{"compound": "Cl_O in amorphous In-Zn oxide (In:Zn = 5:1)", "system": "oxygen site, original nearest neighbors: Zn 1.93 Å, In 2.10 Å, In 2.14 Å", "method": "HISS", "remark": "a learned potential made the glass; not checked against measurements; one site in one model; a lower form exists", "Fermi level, counted upwards from the conduction band minimum, at which the ion takes two electrons and parts into a neutral O vacancy and a distant ion (charge +1) [eV]": 0.48}